Simulation summary

formula; space group; case; method; result
O4Ti2V; Cmmm, orthorhombic; temperature: 300; Boltzmann equation in the hybrid HSE06; "mean width of the phonons, as a share of their frequency, in HSE06 at 300 K 1.2 %; share of the lattice thermal conductivity that is tunnelling between modes at 300 K by the Boltzmann equation in HSE06 1.38 %"
CoMnO12V4; C2/m, monoclinic; temperature: 300; Boltzmann equation in the hybrid HSE06; mean width of the phonons, as a share of their frequency, in HSE06 at 300 K 10.7 %
AgSSc3; Cmcm, orthorhombic; temperature: 300; Boltzmann equation in the hybrid HSE06; "mean width of the phonons, as a share of their frequency, in HSE06 at 300 K 1.3 %; share of the lattice thermal conductivity that is tunnelling between modes at 300 K by the Boltzmann equation in HSE06 3.25 %"
Ca4Al6O13 (tetracalcium trialuminate); I-43m, cubic; -; Boltzmann equation in the hybrid HSE06; mean width of the phonons, as a share of their frequency, in HSE06 at 300 K 1.3 %
InLa3Te2; C2/m, monoclinic; temperature: 300; Boltzmann equation in the hybrid HSE06; mean width of the phonons, as a share of their frequency, in HSE06 at 300 K 0.6 %
Sc2InN; P63/mmc; -; Boltzmann equation in the hybrid HSE06; mean width of the phonons, as a share of their frequency, in HSE06 at 300 K 0.9 %